{"compound": "YTe", "space_group": "#194", "method": "DFT-PBE", "electronic density of states near the Fermi level (within about 0.2 eV) [states/eV per atom]": 0.742}
{"compound": "TiC", "system": "thin film exposing the (001) face, ca. 13 Å thick, outermost titanium exchanged for niobium", "method": "DFT-PBEsol", "electronic density of states near the Fermi level (within about 0.2 eV) [states/eV per atom]": 0.235}
{"compound": "(110) ordered Hf0.5Zr0.5N surface", "space_group": "#123", "system": "4.5 Å thick film", "method": "PW91", "electronic density of states near the Fermi level (within about 0.2 eV) [states/eV per atom]": 0.496}
{"compound": "(0001) MoAlSi surface", "space_group": "#153", "system": "11.0 Å thick film", "method": "DFT-r2SCAN", "electronic density of states near the Fermi level (within about 0.2 eV) [states/eV per atom]": 0.580}
{"compound": "(010) ordered W0.5Mo0.5Si2 surface", "space_group": "#65", "system": "11.7 Å thick film", "method": "DFT-r2SCAN", "electronic density of states near the Fermi level (within about 0.2 eV) [states/eV per atom]": 0.291}
{"compound": "orthorhombic PtSi", "method": "revPBE", "electronic density of states near the Fermi level (within about 0.2 eV) [states/eV per atom]": 0.226}
{"compound": "(100) CaBe2Ge2 surface", "space_group": "#129", "system": "5.9 Å thick film", "method": "WC", "remark": "doubtful", "electronic density of states near the Fermi level (within about 0.2 eV) [states/eV per atom]": 0.460}
{"compound": "Sc2CO", "space_group": "R-3m", "method": "DFT-PBEsol", "electronic density of states near the Fermi level (within about 0.2 eV) [states/eV per atom]": 0.092}
{"compound": "Fe3Co", "space_group": "#51", "method": "DFT-PBEsol", "electronic density of states near the Fermi level (within about 0.2 eV) [states/eV per atom]": 0.646, "electron spin polarization in an energy window around E_F [%]": 7.67, "largest single-site spin moment (m_max) [Bohr magnetons]": 2.618}
{"compound": "(110) TiCo2Hg surface", "space_group": "#225", "system": "6.4 Å thick film", "method": "DFT-r2SCAN", "electronic density of states near the Fermi level (within about 0.2 eV) [states/eV per atom]": 0.826}
{"compound": "Hf3TaSe8", "space_group": "#12", "system": "two-dimensional crystal, 1 layer thick", "method": "PBE+D3(BJ)", "electronic density of states near the Fermi level (within about 0.2 eV) [states/eV per atom]": 0.297}
{"compound": "(11-20) eta-Hf3N2 surface", "system": "6.4 Å thick film", "method": "DFT-PBE", "electronic density of states near the Fermi level (within about 0.2 eV) [states/eV per atom]": 0.716}